trigonal Co6NiCu3 [P3m1] was studied in r2SCAN+rVV10, where its formation energy equals 0.1 eV atom⁻¹.

orthorhombic Ca2Pt2Ge [Fdd2] was studied in DFT (PBEsol), where its formation energy equals -0.9 eV atom⁻¹.

Within MACE-MPA-0 (machine-learned potential), monoclinic SrCaTa2N2O4 [Pm] is found to have a formation energy of -2.5 eV atom⁻¹.

Within PET-OMat-S (machine-learned potential), CaHgI2 [R-3m] is found to have a formation energy of -1.3 eV atom⁻¹.

Within DFT-LDA, orthorhombic ordered Sn0.75Ge0.25Se [Cmc21] (remark: doubtful: it includes the strain energy of another functional's geometry) is found to have a formation energy of -0.4 eV atom⁻¹.

Within DFT-LDA, a sheet of PtNiS4 [P2/m] (1 layer) (remark: doubtful: it includes the strain energy of another functional's geometry) is found to have a formation energy of -0.4 eV atom⁻¹.

Within WC, orthorhombic Sc2SiGeO7 [Imma] is found to have a formation energy of -2.9 eV atom⁻¹.

tetragonal NbRhAu [I4mm] was studied in DFT-LDA (remark: doubtful: it includes the strain energy of another functional's geometry), where its formation energy equals -0.3 eV atom⁻¹.

Within HSE06 hybrid DFT, CrIr5 [P4/mmm] (remark: doubtful: it includes the strain energy of another functional's geometry) is found to have a formation energy of 0.1 eV atom⁻¹.

Within WC, tetragonal CaAu2In2 [I4/mmm] (remark: doubtful: it includes the strain energy of another functional's geometry) is found to have a formation energy of -0.5 eV atom⁻¹.

Within MACE-MPA-0 (machine-learned potential), orthorhombic MgCu2SiTeS3 [Pmn21] is found to have a formation energy of -0.6 eV atom⁻¹.

Within PET-OMat-S (machine-learned potential), orthorhombic CoNi4Ag3 [Cmmm] is found to have a formation energy of 0.3 eV atom⁻¹.

orthorhombic BaSn2O3 [Cmcm] was studied in HSE06 hybrid DFT, where its formation energy equals -1.9 eV atom⁻¹.

monoclinic Ba5Mg [C2/m] was studied in SOGGA (remark: doubtful: it includes the strain energy of another functional's geometry), where its formation energy equals 0.0 eV atom⁻¹.

Within MACE-MPA-0 (machine-learned potential), triclinic In2Al10P4Bi3As5 [P1] is found to have a formation energy of -0.3 eV atom⁻¹.

Within HSE06 hybrid DFT, tetragonal Y2IrSi2 [P4/mbm] (remark: doubtful: it includes the strain energy of another functional's geometry) is found to have a formation energy of -1.1 eV atom⁻¹.